DFT results

| Formula | Space group | Theory | Result |
|---|---|---|---|
| Nb2GdO6 | P-1 | r²SCAN | Gd atomic magnetic moment μ(Gd) 6.87 μ_B |
| Np(HPO3)2 | P-3m1 | r²SCAN+rVV10 | Np atomic magnetic moment μ(Np) 2.60 μ_B |
| Ce2CdO2Se2 | P42/nmc | r²SCAN | Ce atomic magnetic moment μ(Ce) 0.92 μ_B |
| RhMnSbO6 | C2/c | r²SCAN+U | Mn atomic magnetic moment μ(Mn) 3.53 μ_B; Rh atomic magnetic moment μ(Rh) -0.44 μ_B |
| Cd2CeK3O6 | C2/m | r²SCAN | Ce atomic magnetic moment μ(Ce) -0.03 μ_B; Cd atomic magnetic moment μ(Cd) 0.05 μ_B |
| Rh2SrO4 | I4_1 | r²SCAN | Rh atomic magnetic moment μ(Rh) 0.50 μ_B |
| Zr2PuF11 | Ibam | r²SCAN | Pu atomic magnetic moment μ(Pu) 4.46 μ_B |
| Y4Cu3In | Pmm2 | r²SCAN | In atomic magnetic moment μ(In) -0.01 μ_B |
| WVO4 | Cmcm | r²SCAN+U | V atomic magnetic moment μ(V) 1.55 μ_B; W atomic magnetic moment μ(W) 0.48 μ_B |
| YCo5 | P6/mmm | r²SCAN | Y atomic magnetic moment μ(Y) -0.23 μ_B |
| O2RhF5 | C2/m | r²SCAN+rVV10 | Rh atomic magnetic moment μ(Rh) 0.79 μ_B; O atomic magnetic moment μ(O) -0.45 μ_B |
| Fe2ZnBa2F14 | Pc | r²SCAN+U | Zn atomic magnetic moment μ(Zn) -0.07 μ_B |